Computed values

rock-salt CaO in Fm-3m, -2% biaxial strain in the (110) plane / PBEsol0 / minimum optical phonon frequency ω_min at the Γ point (imaginary modes negative) 295.8 cm⁻¹
Ti3Mg2 in R-3m, -2.4% biaxial strain in the (0001) plane, other dimensions held / MACE-MPA-0 (machine-learned potential) / minimum optical phonon frequency ω_min at the Γ point (imaginary modes negative) 132.2 cm⁻¹